DFT results

compound  system  theory  remark  result
protonolysis reaction Ti(CH3)Cl3 + CH3CH(CH3)OH → Ti(CH3CH(CH3)O)Cl3 + CH4 in the gas phase  -  ωB97X-D3(BJ)  -  Ti-C distance (reacting bond in the first reactant) 2.01 Å; Ti-C Mayer bond order (reacting bond in the first reactant) 1.20; Hirshfeld charge on the Ti in the first reactant 0.45 e; H-O distance (reacting bond in the second reactant) 0.96 Å; H-O Mayer bond order (reacting bond in the second reactant) 0.98
α-aluminium oxide  point defect Pt_i, charge -1, spin 1/2, about C1 symmetry, nucleus: Pt with 3 O at 2.15 to 2.24 Å and 4 Al at 2.29 to 2.31 Å, part of the defect and with the most spin  r2SCAN on HSE06 geometries  this charge is never the stable one  net spin on the atom (in its Voronoi cell) 0.213 electrons